compound; case; theory; remark; E_TS − E_IS, with the reactants adsorbed separately as the initial state [eV]
the reaction Ir(EtCp)(cod)* + O* → Ir(cyclo[C(CHCH3)CHCHCHCH])(cod)* + OH* on Ir(211); cod: 1,5-cyclooctadiene; optB88-vdW//rev-vdW-DF2; "the same calculation in rev-vdW-DF2 missed its lab check; an adsorbate's ring lies on the surface, and has nearly left its metal; a lower path, on which other bonds change too, may exist; the barrier may be far too high, as the path may not begin at the reactant's lowest pose"; 1.69
the reaction Ru(C2H5)Cp(CO)2* + O* → Ru(cyclo[CCHCHCHCH])(C2H5)(CO)2* + OH* on Ru(10-11); -; optB88-vdW//rev-vdW-DF2; the same calculation in rev-vdW-DF2 missed its lab check; 0.95